First-principles data

With harmonic transition-state theory on r2SCAN+rVV10//rev-vdW-DF2, we obtain for the surface reaction Al(CH3)2Cl(ads) → Al(CH3)2(ads) + Cl(ads) on Al/Co-terminated CoAl(110) initially covered with CO at 6.6 per nm² (periodic surface cell of 0.91 square nanometres) (remark: the same calculation in rev-vdW-DF2 missed its lab check on clean surfaces' barriers; the slab's lower magnetic state isn't used; may be too fast, as any rise to the separated fragments isn't counted) a log10 of the forward rate constant in s⁻¹ (200 °C) of 7.3, a log10 of the forward rate constant in s⁻¹ (300 °C) of 8.2 and a log10 of the forward rate constant in s⁻¹ (400 °C) of 8.9.

With harmonic transition-state theory on RPBE//rev-vdW-DF2, we obtain for the reaction Ti(CH3CH(CH3)O)4* → Ti(CH3CH(CH3)O)3(CH3C(CH3)O)* + H* on Si-terminated C54-TiSi2(111) precovered with 13.2 H per nm² (1.82 nm² cell) (remark: the surface itself rearranges; the layer has a lower arrangement that the search missed; the layer rearranges into a higher form than its reference, and a lower one may exist; the search may have missed a lower arrangement of the layer; may include a further rebuilding of the surface; may be too fast, as any rise to the separated fragments isn't counted; the reactant is unbound in this method, so this means little) a log10 of the forward rate constant in s⁻¹ (200 °C) of -5.5, a log10 of the forward rate constant in s⁻¹ (300 °C) of -2.2 and a log10 of the forward rate constant in s⁻¹ (400 °C) of 0.2.

With harmonic transition-state theory on r2SCAN+rVV10//rev-vdW-DF2, we obtain for the reaction SiHOC(CH3)(CHC(CH3)(O))* → acac* + SiH* on Sc/Si-terminated ScSi(010) (axes c < a < b) (acac: acetylacetonate) (remark: the same calculation in rev-vdW-DF2 missed its lab check on barriers) a log10 of the forward rate constant in s⁻¹ (200 °C) of 8.9, a log10 of the forward rate constant in s⁻¹ (300 °C) of 9.7, a log10 of the forward rate constant in s⁻¹ (400 °C) of 10.2 and a log10 of the backward rate constant in s⁻¹ (300 °C, per site at unit coverages) of 2.0.

Calculations on the reaction N2H4* → 2 NH2* on Ru(10-15) precovered with 1.2 chd per nm² (1.69 nm² cell, chd: 1,3-cyclohexadiene) with harmonic transition-state theory on RPBE//rev-vdW-DF2 yield a log10 of the forward rate constant in s⁻¹ (200 °C) of 11.7, a log10 of the forward rate constant in s⁻¹ (300 °C) of 12.0, a log10 of the forward rate constant in s⁻¹ (400 °C) of 12.2 and a log10 of the backward rate constant in s⁻¹ (300 °C, per site at unit coverages) of -10.3.

Calculations on the elementary step HF(ads) + O(ads) → OH(ads) + F(ads) on Rh(100) with harmonic transition-state theory on RPBE//rev-vdW-DF2 (remark: a lower minimum lies just before the saddle; the saddle is mainly another motion than the bond's breaking) yield a log10 of the forward rate constant in s⁻¹ (200 °C, per site at unit coverages) of 10.6, a log10 of the forward rate constant in s⁻¹ (300 °C, per site at unit coverages) of 10.6 and a log10 of the forward rate constant in s⁻¹ (400 °C, per site at unit coverages) of 10.7.

Calculations on the reaction AlH3Cl* + NiCl* → AlH2Cl* + NiHCl* on Al-terminated NiAl(100) with harmonic transition-state theory on r2SCAN+rVV10//rev-vdW-DF2 (remark: the same calculation in rev-vdW-DF2 missed its lab check on barriers) yield a log10 of the forward rate constant in s⁻¹ (200 °C, per site at unit coverages) of 8.3, a log10 of the forward rate constant in s⁻¹ (300 °C, per site at unit coverages) of 9.2, a log10 of the forward rate constant in s⁻¹ (400 °C, per site at unit coverages) of 9.8 and a log10 of the backward rate constant in s⁻¹ (300 °C, per site at unit coverages) of 6.8.

With harmonic transition-state theory on r2SCAN+rVV10//rev-vdW-DF2, we obtain for the transfer of one hydrogen atom from HCOOH* to the surface, leaving HCOO*, on Ir(111) initially covered with 1.9 Cp rings/nm² (periodic surface cell of 1.61 square nanometres) (remark: the same calculation in rev-vdW-DF2 missed its lab check on clean surfaces' barriers; the layer has a lower arrangement that the search missed) a log10 of the forward rate constant in s⁻¹ (200 °C) of 12.1, a log10 of the forward rate constant in s⁻¹ (300 °C) of 12.2, a log10 of the forward rate constant in s⁻¹ (400 °C) of 12.3 and a log10 of the backward rate constant in s⁻¹ (300 °C, per site at unit coverages) of 4.4.

Calculations on the reaction Ru(CH3C(O)CHC(CH2)O)(acac)(CO)2* → Ru(acac)(CO)2* + CH3C(O)CHC(CH2)O* on Al/Ru-terminated RuAl(110) (acac: acetylacetonate) with harmonic transition-state theory on r2SCAN+rVV10//rev-vdW-DF2 (remark: the same calculation in rev-vdW-DF2 missed its lab check on barriers; the barrier may be far too high, as the path may not begin at the reactant's lowest pose; the slab's lower magnetic state isn't used) yield a log10 of the forward rate constant in s⁻¹ (200 °C) of 7.1, a log10 of the forward rate constant in s⁻¹ (300 °C) of 8.5, a log10 of the forward rate constant in s⁻¹ (400 °C) of 9.4 and a log10 of the backward rate constant in s⁻¹ (300 °C, per site at unit coverages) of 4.0.

With harmonic transition-state theory on optB88-vdW//rev-vdW-DF2, we obtain for CH3O* → CH3* + O* on θ-CuAl2(101) (Al/Cu-terminated) (remark: the same calculation in rev-vdW-DF2 missed its lab check on barriers) a log10 of the forward rate constant in s⁻¹ (200 °C) of -0.1, a log10 of the forward rate constant in s⁻¹ (300 °C) of 2.3, a log10 of the forward rate constant in s⁻¹ (400 °C) of 4.0 and a log10 of the backward rate constant in s⁻¹ (300 °C, per site at unit coverages) of -10.0.

With harmonic transition-state theory on RPBE//rev-vdW-DF2, we obtain for the dissociation of adsorbed HCHO into adsorbed CH2 and O on Mo(110) at an EtCp precoverage of 2.3 nm⁻² (periodic surface cell of 1.75 square nanometres) a log10 of the forward rate constant in s⁻¹ (200 °C) of 8.2, a log10 of the forward rate constant in s⁻¹ (300 °C) of 9.1, a log10 of the forward rate constant in s⁻¹ (400 °C) of 9.7 and a log10 of the backward rate constant in s⁻¹ (300 °C, per site at unit coverages) of -1.7.

With harmonic transition-state theory on r2SCAN+rVV10//rev-vdW-DF2, we obtain for the reaction Ni(Cp)* → Ni* + (Cp)* on Ni/Si-terminated NiSi(010) (axes b < a < c) (remark: the same calculation in rev-vdW-DF2 missed its lab check on barriers) a log10 of the forward rate constant in s⁻¹ (200 °C) of 4.5, a log10 of the forward rate constant in s⁻¹ (300 °C) of 5.9, a log10 of the forward rate constant in s⁻¹ (400 °C) of 6.9 and a log10 of the backward rate constant in s⁻¹ (300 °C, per site at unit coverages) of 3.7.

Calculations on the decomposition of surface-bound CH3C(CH2)(CH3)NH2 to surface-bound CH3C(CH)(CH3)NH2 and hydrogen adatom on W(110) with harmonic transition-state theory on optB88-vdW//rev-vdW-DF2 (remark: the same calculation in rev-vdW-DF2 missed its lab check on barriers) yield a log10 of the forward rate constant in s⁻¹ (200 °C) of 8.4, a log10 of the forward rate constant in s⁻¹ (300 °C) of 9.2, a log10 of the forward rate constant in s⁻¹ (400 °C) of 9.9 and a log10 of the backward rate constant in s⁻¹ (300 °C, per site at unit coverages) of 2.5.

With harmonic transition-state theory on r2SCAN+rVV10//rev-vdW-DF2, we obtain for the reaction HfH(cyclo[CCHCHCHCH])(NH)Cl* → Hf(cyclo[CCHCHCHCH])(NH)Cl* + H* on Hf/N-terminated HfN(100) (remark: the same calculation in rev-vdW-DF2 missed its lab check on barriers) a log10 of the forward rate constant in s⁻¹ (200 °C) of 5.3, a log10 of the forward rate constant in s⁻¹ (300 °C) of 6.6, a log10 of the forward rate constant in s⁻¹ (400 °C) of 7.5 and a log10 of the backward rate constant in s⁻¹ (300 °C, per site at unit coverages) of 9.4.

With harmonic transition-state theory on rev-vdW-DF2, we obtain for the decomposition of CH4* to CH3* + H* over silicon-terminated NbSi2(10-12) with preadsorbed chlorine (3.9 atoms/nm²) (periodic surface cell of 1.53 square nanometres) (remark: this method missed its lab check on clean surfaces' barriers) a log10 of the forward rate constant in s⁻¹ (200 °C) of -4.1, a log10 of the forward rate constant in s⁻¹ (300 °C) of -1.7, a log10 of the forward rate constant in s⁻¹ (400 °C) of 0.0, a log10 of the backward rate constant in s⁻¹ (300 °C, per site at unit coverages) of -0.9 and a log10 of the reaction probability per collision from the gas (300 °C, if the layer doesn't block it) of -13.0.

Calculations on the reaction SiF2* → SiF* + F* on Si-terminated HfSi(210) (axes b < c < a) with harmonic transition-state theory on optB88-vdW//rev-vdW-DF2 (remark: the same calculation in rev-vdW-DF2 missed its lab check on barriers) yield a log10 of the forward rate constant in s⁻¹ (200 °C) of 10.2, a log10 of the forward rate constant in s⁻¹ (300 °C) of 10.6, a log10 of the forward rate constant in s⁻¹ (400 °C) of 11.0, a log10 of the backward rate constant in s⁻¹ (300 °C, per site at unit coverages) of 9.6 and a log10 of the reaction probability per collision from the gas (300 °C) of 0.0.

Calculations on the elementary step SiH2Cl2* → SiH2Cl* + Cl* on CoSi2(111) (Si termination) with N,N'-diisopropylacetamidinate pre-adsorbed at 1.3 per nm² (1.49 nm² cell, iPr-amd: N,N'-diisopropylacetamidinate) with harmonic transition-state theory on RPBE//rev-vdW-DF2 (remark: the reactant is unbound in this method, so this means little) yield a log10 of the forward rate constant in s⁻¹ (200 °C) of -8.5, a log10 of the forward rate constant in s⁻¹ (300 °C) of -5.0 and a log10 of the forward rate constant in s⁻¹ (400 °C) of -2.5.